Calculated properties

compound	space group	system	lab value	functional	remark	result
h-ZrRuP	-	-	-	HSE06	-	mean atomic volume 15.0 Å3/atom
Cd4Zn3S6Se	R3m	at 2 GPa	-	Stillinger-Weber (force field)	-	wavenumber of the lowest-lying optical phonon at the Brillouin zone centre (negative if imaginary) 37.75 1/cm
CsTl2BiF6	R3	-	-	r²SCAN	doubtful: two programs disagree under PBEsol	mean atomic volume 22.2 Å3/atom
orthorhombic Nb₂TiMo₃	Cmm2	-	-	PBEsol	-	K_0 207 GPa
trigonal ordered SbSeBr₀.₂₅Cl₀.₇₅	P3m1	-	-	PET-OMat-S+D3(BJ) (machine-learned potential)	-	E_form -0.62 eV atom⁻¹
orthorhombic ordered AlP₀.₂As₀.₄Sb₀.₄	Imm2	-	-	HSE06	-	calculated minimum vertical band gap 1.627 eV
tetragonal PdPt₂Cu	P4/mmm	-	-	optPBE-vdW	doubtful	electronic DOS in a window of about ±0.4 eV centered on the Fermi energy 0.988 states/eV per atom; ΔH_mix relative to Pd₃Cu (Pm3̄m) and Pt₃Cu (Pm3̄m) -1.583 meV atom⁻¹
hexagonal CuAg₄In₃	P6̄m2	lattice fixed to that of AuAg₄In₃	-	rVV10	doubtful	electronic DOS in a window of about ±0.2 eV centered on the Fermi energy 0.398 states/eV per atom
monoclinic CsAg₂Cl₂I	P2₁/m	-	-	vdW-DF-cx	-	mean atomic volume 30.8 Å3/atom
Ti3AuN	Pm-3m	+2% biaxial strain in the (001) plane	-	PET-OMat-S (machine-learned potential)	-	strain-induced change in total energy 10.91 meV atom⁻¹; average of the two in-plane principal stresses (tension taken as positive) 5.987 GPa
monoclinic NiPtAg₂O₄	P2/m	-	-	PBEsol	without LO-TO splitting	highest-frequency Γ mode without LO–TO splitting 661 1/cm
LaAu4	I4/mmm	-	-	optB86b-vdW	-	electronic DOS in a window of about ±0.4 eV centered on the Fermi energy 0.368 states/eV per atom
trigonal Sc₃As₂S	P3̄m1	biaxial ε_∥ = +3.6%, (0001) plane	-	HSE12	-	electronic DOS in a window of about ±0.2 eV centered on the Fermi energy 0.249 states/eV per atom; strain-induced change in total energy 27.86 meV atom⁻¹; average of the two in-plane principal stresses (tension taken as positive) 6.052 GPa
orthorhombic K₂TeS₂	Cmc2₁	lattice fixed to that of Rb₂TeS₂	-	r²SCAN	-	wavenumber of the lowest-lying optical phonon at the Brillouin zone centre (negative if imaginary) 39.45 1/cm
chalcostibite CuSbS₂	Pnma	+1% [001] uniaxial strain, lateral dimensions fixed	unstrained CuSbS2 (Pnma): smallest direct gap = 1.6 eV (300 K, optical absorption)	HSE06	-	calculated minimum vertical band gap 1.586 eV
monoclinic MgMn₃SeSTe₂	Pm	-	-	HLE17	not the ground state; doubtful	electron effective mass 5.55 m_e
rhombohedral TeSe₂	R3̄m	-	-	r²SCAN+rVV10	-	mean atomic volume 28.0 Å3/atom
monoclinic KAlTe₂	C2/c	-	-	HSE06	-	calculated VBM–CBM gap 2.97 eV
Rh2Ga2Sn	P-3m1	-	-	vdW-DF	-	E_form -0.34 eV atom⁻¹
VRh3	Pm-3m	+1.2% uniaxial strain along [001]	-	HISS	without LO-TO splitting	highest-frequency Γ mode without LO–TO splitting 259 1/cm
Ti2AgAl3	Cmmm	+1.5% biaxial strain in the (010) plane	-	AM05	-	electronic DOS in a window of about ±0.2 eV centered on the Fermi energy 0.525 states/eV per atom
rhombohedral KNa₂BiBr₆	R3	-	-	HSE06	-	unit-cell edge length a 7.624 Å; unit-cell parameter c 20.68 Å; density 3.701 g cm⁻³; average nearest-neighbor distance ⟨d_NN⟩ 2.930 Å; shortest Bi nearest-neighbour distance 2.845 Å; longest Bi bond length in the first coordination shell 2.915 Å
orthorhombic ordered Si₀.₅Ge₀.₅	Fmmm	at a pressure of 2 GPa	-	r²SCAN	-	calculated minimum vertical band gap 0.320 eV
hexagonal TiCuIn	P6₃/mmc	-	-	PBEsol	-	K_0 121 GPa